DFT results

Task: estimate the SevenNet-l3i5 (machine-learned potential) result for RbLi2SbCl6 in R-3.
Answer: bulk modulus 14 GPa

Task: estimate the DFT (PBEsol) result for Mg<sub>3</sub>Nb<sub>6</sub>O<sub>11</sub> in No. 164.
Answer: computed smallest direct gap 0.676 eV

Q: What does HSE06 hybrid DFT give for Pb<sub>2</sub>MgSn<sub>3</sub>S<sub>6</sub> in No. 12?
A: The computed smallest direct gap is 0.836 eV, the hole mass (harmonic mean over directions) is 0.176 m_e and the median energy of the optical transitions is 3.203 eV.

Q: What does SOGGA11 give for KTlRuF<sub>6</sub> in No. 216 (remark: doubtful: the average over energy may be far from the value at the Fermi level itself, and can even change the other way)?
A: The density of states within about 0.2 eV of the Fermi level is 0.894 states/eV per atom.

Q: What does MACE-MPA-0 (machine-learned potential) give for Ta<sub>8</sub>Cr in No. 139 (remark: without LO-TO splitting)?
A: The top optical phonon is 185 cm-1.

Task: estimate the r2SCAN meta-GGA result for Ta<sub>6</sub>WSi in No. 200.
Answer: bulk modulus 213 GPa

Task: estimate the DFT-LDA result for CoZn<sub>3</sub> in No. 139 (in the unit cell of CoNi<sub>3</sub>).
Answer: net moment 0.00 μB/atom

Task: estimate the HSE06 hybrid DFT result for Y<sub>2</sub>Mn<sub>3</sub>RuSi<sub>4</sub> in No. 115.
Answer: net moment 1.13 μB/atom

Q: What does HSE06 hybrid DFT give for Cu4Zn2SnGeSe8 in C2 (at 1.5 GPa) (remark: doubtful: the cell may not be fully relaxed)?
A: The volume is 22.2 Å³/atom.

Task: estimate the DFT (PBEsol) result for SrCaFe2O4 in I4/mmm.
Answer: volume 12.1 Å³/atom

Q: What does DFT (PBEsol) give for Ti<sub>2</sub>Ir in No. 227 ((111) plane strained biaxially by +1.2%)?
A: The volume is 16.2 Å³/atom.

Task: estimate the rev-vdW-DF2 result for Zr2TiMoSi4 in Pm.
Answer: computed band gap 0.00 eV